Calculated properties

Within HSE06, CuAlGeS4 (I-4, No. 82) is found to have a magnetic moment of 0.00 μB per atom. Within r2SCAN+rVV10, Pb2La4I3 (P-3m1, No. 164) is found to have a magnetic moment of 0.00 μB per atom. Zr2AlN (P63/mmc) was studied in r2SCAN, where its magnetic moment equals 0.00 μB per atom. Zn2Ge2As3P (C2, No. 5) was studied in r2SCAN+rVV10, where its magnetic moment equals 0.00 μB per atom. Within r2SCAN, Mn6FeCo5 (Immm, No. 71) is found to have a magnetic moment of 1.92 μB per atom. Within r2SCAN+rVV10, Rb2PO3 (C2/m) is found to have a magnetic moment of 0.00 μB per atom. Rh2Zn3 (P4/m, No. 83) was studied in r2SCAN, where its magnetic moment equals 0.00 μB per atom. LaY3Mn4Si4 (P4mm) was studied in r2SCAN+rVV10, where its magnetic moment equals 0.00 μB per atom. Within r2SCAN, V3Ni7 (C2/m, No. 12) is found to have a magnetic moment of 0.30 μB per atom. LaOSe (Cmce, No. 64) was studied in r2SCAN+rVV10, where its magnetic moment equals 0.00 μB per atom. silver(I) sulfide (Ag2S) (Cmcm, No. 63) was studied in r2SCAN, where its magnetic moment equals 0.00 μB per atom. Within r2SCAN+rVV10, GaPbSb (I4mm, No. 107) is found to have a magnetic moment of 0.00 μB per atom. Within r2SCAN, GdTaB4 (Pbam, No. 55) (remark: the magnetic order is undecided) is found to have a magnetic moment of 1.16 μB per atom. Within r2SCAN, CuPtO2 (Pmmm, No. 47) is found to have a magnetic moment of 0.00 μB per atom. Within r2SCAN+rVV10, InSiSe3 (R-3, No. 148) is found to have a magnetic moment of 0.00 μB per atom. Within r2SCAN, ZrSnSe4 (P-3m1, No. 164) is found to have a magnetic moment of 0.00 μB per atom.